Calculated properties

amorphous Fe74B15W11
functional: r²SCAN
remark: a learned potential made the glass; this method failed its lab check
vibrational thermal conductivity κ_vib (300 K): 0.72 W/m·K

amorphous Co41B24Zr20Fe15
functional: r²SCAN
remark: a learned potential made the glass; this method failed its lab check
vibrational thermal conductivity κ_vib (300 K): 0.69 W/m·K

Fe55Co24B16Ta5 glass
functional: r²SCAN
remark: a learned potential made the glass; this method failed its lab check
vibrational thermal conductivity κ_vib (300 K): 0.80 W/m·K

Co55B23Cr22 glass
functional: r²SCAN
remark: a learned potential made the glass; this method failed its lab check
vibrational thermal conductivity κ_vib (300 K): 0.90 W/m·K